{"compound": "tetragonal ZnNi9As2", "space_group": "I4/mmm", "method": "DFT (r2SCAN)", "states at the Fermi level [per eV per atom]": 0.59}